ion-pair production in the gas phase (e + C<sub>5</sub>F<sub>10</sub>O → (CF<sub>3</sub>)<sub>2</sub>CFC(O)CF<sub>2</sub>⁺ + F⁻ + e), parent molecule: perfluoro(3-methyl-2-butanone); r2SCAN-D4//ωB97X-D3(BJ) (remark: not checked against measurements); thermodynamic threshold energy at 0 K 10.69 eV
amorphous In-Ga-Zn oxide (In:Ga:Zn = 2:3:1), In atom (neighbours O at 2.13, 2.16, 2.16 and 2.25 Å; nearest metal In at 3.29 Å; 2.28 Å from the defect) with the most spin in its sphere at an O vacancy (charge +1; the missing O was bonded to 2 In and 1 Ga; nearest metals In at 2.3 Å, In at 2.4 Å, Ga at 2.9 Å, In at 3.0 Å and Zn at 3.4 Å); LAK on r2SCAN geometries (remark: a learned potential made the glass; it may ionize in a larger cell; this form is never the stable one in HSE06); atomic s spin population ρ<sub>s</sub> in the PAW sphere 0.197 electrons; atomic p spin population (PAW sphere) 0.062 electrons; atomic d spin population ρ<sub>d</sub> within the PAW radius -0.006 electrons
solid Al(iPr-guan)2H, P21/c phase, molecular solid, 4 formula units in each primitive cell; rev-vdW-DF2 (remark: this method missed its lab check on differences between like compounds; this functional's sublimation energies depend on the pseudopotentials); static energy of sublimation ΔE<sub>sub</sub>, phonons and molecular vibrations excluded 135.4 kJ mol⁻¹; heat of sublimation at 298 K (approximated as static energy − 2RT) 130.4 kJ mol⁻¹; ΔE (crystal → unrelaxed gas-phase molecules) 143.9 kJ mol⁻¹; ΔE<sub>intra</sub> (crystal conformation → relaxed gas-phase conformation) -8.5 kJ mol⁻¹
the aqueous cleavage of the Si-Si bond of Si(SiH3)(OH)2-SiH3 (a cluster model of silicon) by water (helped by F⁻), 3 further explicit waters, etchant at 1 mol/L, associative path; DLPNO-CCSD(T)/CBS//B3LYP-D4 plus ωB97M-V/SMD solvation (remark: this method missed its lab check); free energy of the product complex with respect to the isolated reactants at 25 °C -94.5 kJ mol⁻¹
clean monoclinic HfO<sub>2</sub>(-111) surface, reaction Hf(HCOO)* + HCOOH(g) → Hf(HCOO)2* + H* (on O) at a top Hf atom (originally bonded to 6 O), surface unit cell of 1.31 nm²; HSE06-D3(BJ)//r2SCAN+rVV10 (remark: not checked against measurements; a state may be metastable); energy change on ligand uptake -1.84 eV
otherwise clean Ge(001)-2×1, with its top layer of Si, reaction Cl* + H* → HCl(g) (recombinative desorption) at neighbouring atoms of two dimers in one row (Si-Cl and Si-H), 2.56 nm² cell; rev-vdW-DF2//r2SCAN+rVV10 (remark: not checked against measurements; a state with two lone dangling bonds may have a lower, spin-polarized form); reaction energy including product desorption 2.27 eV; ΔE<sub>rxn</sub> (adsorbed products, before desorption) 1.94 eV; desorption energy of the gaseous product 0.34 eV
clean W(110) surface, O atom (in CO; bonded to C) of reacted Mo(CO)6 (split into C5MoO5 (on W) and CO (on W)), adsorbate coverage of 0.88 per nm²; r2SCAN on r2SCAN+rVV10 geometries (remark: other products may be lower); Bader atomic charge q(O) in the electronic ground state -1.13 e; QTAIM charge of O in the presence of the core hole, including the hole's charge -0.75 e; Bader electrons gained by the adsorbate upon core-hole creation (overestimates the charge transfer) 1.00
gas-phase ion-pair formation e⁻ + SiI(NMe2)2 → SiI(NMe2)⁺ + NMe2⁻ + e⁻; ωB97M-V//ωB97X-D3(BJ) (remark: not checked against measurements); thermodynamic threshold energy at 0 K 9.73 eV
beta-SiC, Zn substitutional on Si (Zn<sub>Si</sub>); r2SCAN (remark: this charge state isn't settled); QTAIM charge of the Zn atom with the defect in the 0 charge state 0.88 e
aqueous reaction H2SO4 + Al(OH)2(NHAl(OH)2(H2O))(H2O) → S(O)2(OH)(OAl(OH)2(H2O)) + Al(OH)2(NH2)(H2O), un-ionized molecules at 1 M in pure water, without explicit solvation; ωB97M-V/SMD//B3LYP-D4 (remark: checked against only a few measurements); Δ<sub>r</sub>G(25 °C) -90.0 kJ mol⁻¹; electronic reaction energy ΔE -88.3 kJ mol⁻¹
H-covered GaN(000-1) surface, reaction In(CH3)3(g) + H* → In(CH3)2* + CH4(g) (exchange with a surface group; the molecule's C atom bonds to the surface group's H atom, and the rest of the molecule stays on the surface) at a surface N atom, fractional H surface coverage 0.75, slab supercell with 1.05 nm² surface area per side; transition-state theory on rev-vdW-DF2//r2SCAN+rVV10 (remark: not checked against measurements); lg(r/s⁻¹) per free surface site, gas → TS, 1 Torr, 700 °C 1.8; lg(r/s⁻¹) per free surface site, gas → TS, 1 Torr, 900 °C 1.6; lg(r/s⁻¹) per free surface site, gas → TS, 1 Torr, 1100 °C 1.5; log10 of the rate coefficient in s⁻¹ for crossing the barrier out of the adsorbed state at 700 °C 8.1; log10 of the rate coefficient in s⁻¹ for crossing the barrier out of the adsorbed state at 900 °C 9.1; log10 of the rate coefficient in s⁻¹ for crossing the barrier out of the adsorbed state at 1100 °C 9.8
hydroxylated monoclinic ZrO2(-111), with 4.5 bridging OH per nm², reaction O-H* + WF6 → O-WF5* + HF (first ligand exchange), 1.33 nm² surface cell; r2SCAN+rVV10 (remark: other bonds change too; charges from the smooth valence density); transition-state Bader charge of the reacting hydrogen atom 0.70 e; transition-state Bader charge of the reacting tungsten atom 3.29 e; transition-state Bader charge of the reacting fluorine atom -0.70 e
reaction HCOOH* → HCO* + OH* on Ru(0001) precovered with 1.3 (EtCp) per nm², 1.59 nm² surface supercell; r2SCAN+rVV10//rev-vdW-DF2 (remark: the same calculation in rev-vdW-DF2 missed its lab check on clean surfaces' barriers; any barrier to entering the layer is left out); transition-state energy relative to the gas-phase reactant -0.78 eV
monoclinic HfO<sub>2</sub>, P substitutional on O (P<sub>O</sub>), O site with 3 Hf ligands, mean bond length 2.08 Å, net spin moment 0 μB when the charge is +3 and 1 μB when it is +2, metastable geometry at charge +3; HISS (remark: it has rearranged away from the named sites; one charge is never the lowest (negative U); such values missed their lab check); Franck–Condon shift d<sub>FC</sub> in charge state +3, from the geometry of charge state +2 2.41 eV; Franck–Condon shift d<sub>FC</sub> in charge state +2, from the geometry of charge state +3 1.55 eV
amorphous Si<sub>3</sub>N<sub>4</sub> with areal densities of 4.3 × 10¹⁴ NH<sub>2</sub>/cm² and 4.3 × 10¹⁴ NH/cm², C atom (bonded to H, O and 2 C) of intact adsorbed AlMe2(OiPr), adsorbate coverage of 0.86 per nm²; r2SCAN+rVV10 (remark: one small patch, and a learned potential made the glass; the surface is metastable, as it has a lower form); C-H bond distance 1.10 angstrom; C-O bond distance 1.42 angstrom; C-C bond distance 1.52 angstrom; height z (z = 0 at the top heavy atom of the adsorbate-free surface) 1.8 angstrom
polar Pca2₁ phase of HfO<sub>2</sub> with 12.5 cat.% La and 6.25 cat.% W, zero stress, single Hf<sub>26</sub>La<sub>4</sub>W<sub>2</sub>O<sub>64</sub> SQS cell, homogeneous polarization switching with polar and spacer layers interchanged; r2SCAN (remark: not checked against measurements); energy of the switched state referenced to the as-built state, dopants staying on the same sites 12.3 meV per formula unit; c-axis spontaneous polarization, half the polarization change on switching 41.9 μC/cm2